Computed values

Au4In3Sb (I4/mmm), neutral Au vacancy (next to 4 In and 2 Sb), 32-atom cell by DFT (PBEsol) (remark: doubtful) → electronic DOS in a window of about ±0.4 eV centered on the Fermi energy 0.359 states/eV per atom
TiOsRuSi (F-43m, cubic) by DFT (PBEsol) → electronic DOS in a window of about ±0.4 eV centered on the Fermi energy 0.060 states/eV per atom, VRH shear modulus G 144.0 GPa, Young's modulus (Voigt–Reuss–Hill average) 369.2 GPa, C11 509.0 GPa, C12 169.2 GPa, C44 128.9 GPa
Pt7Cu (Fm-3m, cubic), zinc substituting for copper (Zn_Cu), 1 of 4 replaced by SCAN+rVV10 → electronic DOS in a window of about ±0.4 eV centered on the Fermi energy 1.006 states/eV per atom
BaSr3Pd (I4mm, tetragonal) by r2SCAN+SOC → electronic DOS in a window of about ±0.4 eV centered on the Fermi energy 0.736 states/eV per atom
Sc6BiSb3Te2 (C2) by r2SCAN meta-GGA → electronic DOS in a window of about ±0.4 eV centered on the Fermi energy 0.452 states/eV per atom, excess enthalpy over a mechanical mixture of C2/c Sc3Sb2Te and C2/c Sc3Bi2Te -0.097 meV/atom
V2TiMoO8 (Cmm2, orthorhombic), nitrogen substituting for oxygen (N_O) (site 3 of 4), 1 of 16 replaced by r2SCAN meta-GGA → electronic DOS in a window of about ±0.4 eV centered on the Fermi energy 0.330 states/eV per atom, spin polarization ratio near the Fermi energy 90.04 %, net spin magnetization integrated over the cell 7 μ_B, maximum local spin moment 1.395 μ_B
TiPdGe (P-62m, hexagonal), hafnium substituting for titanium (Hf_Ti), 11.1% Hf substitution by r2SCAN meta-GGA → electronic DOS in a window of about ±0.4 eV centered on the Fermi energy 0.554 states/eV per atom
GeSiC (I4_1md, tetragonal) by r2SCAN meta-GGA → electronic DOS in a window of about ±0.4 eV centered on the Fermi energy 0.115 states/eV per atom
Mg2Sc6C (Fm-3m, cubic), boron substituting for carbon (B_C), 1 of 4 replaced by HSE12s → electronic DOS in a window of about ±0.4 eV centered on the Fermi energy 0.727 states/eV per atom
Si4C (Imm2, orthorhombic), bismuth substituting for silicon (Bi_Si) (site 2 of 5), 1 of 40 replaced by r2SCAN meta-GGA → electronic DOS in a window of about ±0.4 eV centered on the Fermi energy 0.098 states/eV per atom
ordered TaW0.75Mo0.25 (Pmmm, orthorhombic), neutral vacant tungsten site (Va_W) (site 2 of 2), 32-atom supercell by rev-vdW-DF2 (remark: doubtful: the average over energy may be far from the value at the Fermi level itself, and can even change the other way) → electronic DOS in a window of about ±0.4 eV centered on the Fermi energy 0.847 states/eV per atom
Ti15Te10Br2 (Cm), close pair by r2SCAN meta-GGA → electronic DOS in a window of about ±0.4 eV centered on the Fermi energy 0.757 states/eV per atom, pair interaction energy (negative = attractive) 0.013 eV
V3CrRu4 (Im-3m) by DFT (PBEsol) → electronic DOS in a window of about ±0.4 eV centered on the Fermi energy 1.293 states/eV per atom, spin polarization ratio near the Fermi energy 27.37 %, VRH shear modulus G 102.0 GPa, Young's modulus (Voigt–Reuss–Hill average) 271.4 GPa, highest Γ-point phonon frequency of the simulation cell 270.0 cm-1, maximum local spin moment 2.360 μ_B
YAgAl (P-6m2, hexagonal), neutral vacant yttrium site (Va_Y) (site 1 of 2), 36-atom supercell by DFT (PBEsol) (remark: doubtful: a label or description may not fit the structure that was computed) → electronic DOS in a window of about ±0.4 eV centered on the Fermi energy 0.644 states/eV per atom
Zr2Ti4CrN7 (I4/mmm), V substituting for Ti (site 2 of 2), 5% V by r2SCAN meta-GGA (remark: not the ground state; doubtful: the cell isn't fully relaxed) → electronic DOS in a window of about ±0.4 eV centered on the Fermi energy 0.390 states/eV per atom, spin polarization ratio near the Fermi energy -1.21 %, net spin magnetization integrated over the cell 13.4 μ_B, maximum local spin moment 2.575 μ_B
LaNbPO (P4/nmm, tetragonal), nitrogen substituting for oxygen (N_O), 1 of 8 replaced by r2SCAN meta-GGA → electronic DOS in a window of about ±0.4 eV centered on the Fermi energy 0.379 states/eV per atom
Ag12Zn3Ga (P4/mmm, tetragonal), neutral vacant silver site (Va_Ag) (site 3 of 5), 32-atom supercell by DFT (PBEsol) → electronic DOS in a window of about ±0.4 eV centered on the Fermi energy 0.274 states/eV per atom
MgAu4Zn2Al (R-3m) by DFT (PBEsol) → electronic DOS in a window of about ±0.4 eV centered on the Fermi energy 0.255 states/eV per atom
Ta2Nb5V5 (P2/m, monoclinic) by DFT-LDA → electronic DOS in a window of about ±0.4 eV centered on the Fermi energy 1.508 states/eV per atom
SrAuAs (P-6m2) by vdW-DF2 → electronic DOS in a window of about ±0.4 eV centered on the Fermi energy 0.205 states/eV per atom
SrRuCuO5 (C2/c, monoclinic), neutral ruthenium-on-copper antisite defect (Ru_Cu), 32-atom supercell by optPBE-vdW → electronic DOS in a window of about ±0.4 eV centered on the Fermi energy 0.675 states/eV per atom
Ti3Co2Ni (C2/c, monoclinic) by r2SCAN meta-GGA → electronic DOS in a window of about ±0.4 eV centered on the Fermi energy 0.619 states/eV per atom, excess enthalpy over a mechanical mixture of Immm TiCo and Immm TiNi -3.210 meV/atom
V2CrPd (Ama2, orthorhombic) by r2SCAN meta-GGA (remark: doubtful: the cells may be in different spin or electronic states, so their differences needn't come from the stated change) → electronic DOS in a window of about ±0.4 eV centered on the Fermi energy 0.865 states/eV per atom, excess enthalpy over a mechanical mixture of Pm-3n Cr3Pd and Pm-3n V3Pd -133.5 meV/atom
Li3Zn5Ag6 (Amm2, orthorhombic) by revTPSS → electronic DOS in a window of about ±0.4 eV centered on the Fermi energy 0.285 states/eV per atom
Pt3TeSSe4 (P3) by rMS-RPBEl → electronic DOS in a window of about ±0.4 eV centered on the Fermi energy 0.241 states/eV per atom
Pt2Ge (P31m, trigonal), sodium substituting for germanium (Na_Ge) (site 1 of 2), 1 of 9 replaced by r2SCAN meta-GGA → electronic DOS in a window of about ±0.4 eV centered on the Fermi energy 0.374 states/eV per atom
RuRh2Pt (I4/mmm, tetragonal), zinc substituting for platinum (Zn_Pt), 20% Zn substitution by HISS → electronic DOS in a window of about ±0.4 eV centered on the Fermi energy 0.675 states/eV per atom
Y8GeSe3S3 (R-3m, rhombohedral) by DFT (PBEsol) → electronic DOS in a window of about ±0.4 eV centered on the Fermi energy 0.414 states/eV per atom
Ta2Nb10Sn3As (Pmmm), Mg substituting for Sn (next to 10 Nb and 2 Ta), 1 in 6 by HSE06 hybrid DFT → electronic DOS in a window of about ±0.4 eV centered on the Fermi energy 0.785 states/eV per atom
ReAl12 (Im-3, cubic), indium substituting for aluminum (In_Al), 8.33% In substitution by HSE06 hybrid DFT → electronic DOS in a window of about ±0.4 eV centered on the Fermi energy 0.205 states/eV per atom
BaCoGa6 (P4/mmm, tetragonal), copper substituting for cobalt (Cu_Co), 1 of 4 replaced by HSE06 hybrid DFT → electronic DOS in a window of about ±0.4 eV centered on the Fermi energy 0.316 states/eV per atom
Sr5Ag3 (Fmmm, orthorhombic) by r2SCAN meta-GGA → electronic DOS in a window of about ±0.4 eV centered on the Fermi energy 0.676 states/eV per atom